Simulation summary

At the rev-vdW-DF2 level, Ga<sub>2</sub>Sr in P6/mmm shows a volume of 25.5 Å3/atom.
At the PBEsol level, Zr<sub>5</sub>HfN<sub>6</sub> in Cm shows a volume of 11.7 Å3/atom.